Calculated properties

Within PBEsol+SOC, YPdSn [P-62m, #189] is found to have a high-energy cut-off of the phonon spectrum of 25 meV.
Y4AsPSe2 [P2/m, #10] was studied in DFT-r2SCAN, where its high-energy cut-off of the phonon spectrum equals 38 meV.